Simulation summary

According to r2SCAN meta-GGA, the complex formed by Zr on the Al site and Si on the Al site (Zr<sub>Al</sub>–Si<sub>Al</sub>) in alpha-Al<sub>2</sub>O<sub>3</sub> (charge state 0) (remark: such values missed their lab check, which had only other elements) has an initial-state Al 2p binding-energy shift from the perfect crystal (mean over 2 atoms 2.9 Å from the defect's centre) of -0.02 eV and an initial-state Al 2p binding-energy shift from the perfect crystal (mean over 3 atoms 3.1 Å from the defect's centre) of -0.35 eV.